First-principles data

Crystal & Space group & Case & Theory & Mean relative phonon linewidth at 300 K (BTE, r2SCAN) [%] & r2SCAN BTE coherent share of κ_lat at 300 K [%] \\
\hline
Cu₂SnSe₂S & Cc & temperature: 300, grain: 20 & Boltzmann equation in r²SCAN & 4.13 & 4.31 \\
indium vanadium oxide InV₂O₅ & C2/c & temperature: 300, grain: 50 & Boltzmann equation in r²SCAN & 2.36 & 8.79 \\